DFT results

Formula  Space group  Case  Theory  Theoretical E_gap [eV]  expt.
P (elemental phosphorus)  Amm2  +2% equibiaxial strain in (001), other strain components zero  r2SCAN+D3(BJ)  1.2  unstrained P (black phosphorus, Cmce): band gap 0.3 eV (direct)
CaIn2O4 (calcium indium oxide)  P21/m  -  DD-r2SCANH  4.7  CaIn2O4 (Pnma): band gap 3.2 eV (powder, approximate, RuO2-loaded photocatalyst)
BaAs3  P21/c  -  HSE06  1.6  -
ordered Cd0.5Hg0.5C2N2Se1.5S0.5  P1  -  evGW0@r2SCAN  4.4  -
ordered Mg0.25Zn0.75S0.5Te0.5  R3m  -  r2SCAN+SOC  0.7  -
In2Ga2N3Sb  R3m  at 16 GPa  HSE06  0.0  -
MoRu  Pmmn  -  HSEsol  0.0  Mo0.5Ru0.5 (alloy): band gap 0 eV (a metal, no gap)
ordered MgS0.5Te0.5  P3m1  ε_[0001] = -3%, uniaxial  sX-LDA  2.1  -
CoNiW2As4  P-3m1  -  r2SCAN+rVV10  0.0  -
ordered W1.5Mo1.5Al  Pmm2  -  HSE06  0.0  -
SrMg4Ge3  P4/mmm  -  HSE06  0.0  -
CdZn2S3  Cc  under 8 GPa  PBEsol  1.9  -
Tl2PdCl3Br  Amm2  -  PBEsol  0.7  -
KZnP  P63/mmc  on the lattice of RbZnP  HSE06  1.2  -
LaGaOTe2  Pca21  on the lattice of LaGaOSe2  HSE06  0.5  -
Cd7Se5Te2  R3m  -  HSEsol  0.8  -